{"formula": "FePtTe3", "sg": "Pc, no. 7", "xc": "r²SCAN", "shear modulus μ [GPa]": 15, "E [GPa]": 38}
{"formula": "Cu6In", "sg": "Imma, no. 74", "xc": "r²SCAN", "heat of formation [eV atom⁻¹]": 0.00}
{"formula": "LiSc2O3", "sg": "Cmmm, no. 65", "xc": "the RPA on formation and cohesion (on r2SCAN's orbitals)", "RPA-calculated E_form [eV atom⁻¹]": -3.19, "E_coh (RPA) [eV atom⁻¹]": 5.97}
{"formula": "MnAl2Te4", "sg": "P-3m1, no. 164", "xc": "r2SCAN+rVV10", "net spin moment [Bohr magnetons per atom]": 0.00}
{"formula": "BaMgCo4P4", "sg": "P4/mmm, no. 123", "xc": "r2SCAN+rVV10", "remark": "the magnetic order is undecided", "largest site-resolved magnetic moment [μ_B]": 0.56, "saturation magnetization [T]": 0.00, "magnitude of the spin polarization at the Fermi level [%]": 0.00, "E(lowest non-FM order) − E(FM) [meV per magnetic atom]": -2}
{"formula": "TaMoO4", "sg": "I41md, no. 109", "xc": "r2SCAN+U", "shear modulus μ [GPa]": 86, "E [GPa]": 230}
{"formula": "PCl5 (phosphorus(V) chloride)", "sg": "P4/nmm, no. 129", "case": "(301)-oriented surface", "xc": "r2SCAN+rVV10", "remark": "perhaps lowered by a distortion", "surface energy σ [J m⁻²]": 0.20}
{"formula": "NiV2Cl6", "sg": "C2/m, no. 12", "xc": "r2SCAN+U", "bulk modulus B [GPa]": 17}
{"formula": "ordered In0.5Ga1.5O3", "sg": "C2/c, no. 15", "xc": "r²SCAN", "volume [Å³ per atom]": 11.4}
{"formula": "CrP2O7", "sg": "P21, no. 4", "xc": "r2SCAN+U", "heat of formation [eV atom⁻¹]": -2.28}
{"formula": "B34O9S28", "sg": "P3, no. 143", "xc": "r2SCAN+rVV10", "density [g/cc]": 2.49, "ΔE vs. competing phases [meV atom⁻¹]": 33, "energy of cohesion [eV atom⁻¹]": 5.49}
{"formula": "PtAu2ZrO5", "sg": "P-1, no. 2", "xc": "r²SCAN", "remark": "the magnetic order is undecided", "largest site-resolved magnetic moment [μ_B]": 0.15, "saturation magnetization [T]": 0.02, "magnitude of the spin polarization at the Fermi level [%]": 49, "E(lowest non-FM order) − E(FM) [meV per magnetic atom]": 0.0}
{"formula": "MgV2O4", "sg": "I41/a, no. 88", "xc": "r2SCAN+U", "bulk modulus B [GPa]": 177}
{"formula": "Mn2GaAl(AsO4)4", "sg": "P-1, no. 2", "xc": "HSE06", "computed smallest direct band-gap energy Eg,dir [eV]": 3.71, "density [g/cc]": 4.56, "ΔE vs. competing phases [meV atom⁻¹]": 25}
{"formula": "Ni2MnGeO6", "sg": "P1, no. 1", "xc": "r2SCAN+U", "density [g/cc]": 5.45}
{"formula": "CuBS2", "sg": "Pmc21, no. 26", "xc": "AFQMC on cohesion (against r2SCAN)", "change in cohesive energy on going from DFT to auxiliary-field QMC [eV atom⁻¹]": -0.03}
{"formula": "LiAlW2N4", "sg": "Pnnm, no. 58", "case": "(010)-oriented surface", "xc": "r²SCAN", "surface energy σ [J m⁻²]": 2.36}
{"formula": "CeNiAl4", "sg": "Cmcm, no. 63", "xc": "r²SCAN", "density [g/cc]": 4.80, "ΔE vs. competing phases [meV atom⁻¹]": 1, "energy of cohesion [eV atom⁻¹]": 4.39, "Fermi-level density of states [per eV per atom]": 0.53}
{"formula": "V2RuAg", "sg": "I4/mmm, no. 139", "case": "nonmagnetic calculation", "xc": "r²SCAN", "heat of formation [eV atom⁻¹]": 0.16}
{"formula": "MnCoAsF", "sg": "P21/c, no. 14", "xc": "r2SCAN+rVV10", "density [g/cc]": 6.10, "ΔE vs. competing phases [meV atom⁻¹]": 95, "energy of cohesion [eV atom⁻¹]": 4.28, "Fermi-level density of states [per eV per atom]": 0.19}
{"formula": "YAuF6", "sg": "C2/c, no. 15", "xc": "r²SCAN", "density [g/cc]": 5.31, "ΔE vs. competing phases [meV atom⁻¹]": 41, "energy of cohesion [eV atom⁻¹]": 4.39}
{"formula": "WRu", "sg": "Pmma", "case": "no spin", "xc": "r²SCAN", "heat of formation [eV atom⁻¹]": 0.11}
{"formula": "Zn3MnVN4", "sg": "P1, no. 1", "xc": "r²SCAN", "heat of formation [eV atom⁻¹]": -0.46}
{"formula": "MgSc2NbO5N", "sg": "P1, no. 1", "xc": "HSE06", "computed bandgap [eV]": 4.54}